DFT results

compound	symmetry	system	theory	remark	result
zinc-blende GaAs	-	cadmium atom occupying a gallium lattice site, charge state -1	r²SCAN	-	on-site force constant of Cd (in any direction) 7.4 eV/Å²
rock-salt MgO	-	cadmium atom occupying a magnesium lattice site, electrically neutral	r²SCAN	-	on-site force constant of Cd (in any direction) 16.3 eV/Å²
C	Fd-3m, no. 227	substitutional cadmium, charge state -2	r²SCAN	-	on-site force constant of Cd (in any direction) 42.5 eV/Å²
wurtzite AlN	P63mc, no. 186	cadmium atom occupying an aluminum lattice site, charge state -1	r²SCAN	-	on-site force constant of Cd (softest direction) 13.9 eV/Å²; on-site force constant of Cd (intermediate direction) 14.2 eV/Å²; on-site force constant of Cd (stiffest direction) 14.2 eV/Å²
alpha-Ge	-	substitutional cadmium, charge state -2	HSE06	-	on-site force constant of Cd (in any direction) 9.1 eV/Å²
β-SiC	-	cadmium atom occupying a silicon lattice site, q = +1, spin state 2S = 3	PBEsol	from a small supercell, whose images affect the defect strongly; sensitive to a small gap between the defect's levels	on-site force constant of Cd (softest direction) 12.4 eV/Å²; on-site force constant of Cd (intermediate direction) 12.7 eV/Å²; on-site force constant of Cd (stiffest direction) 12.7 eV/Å²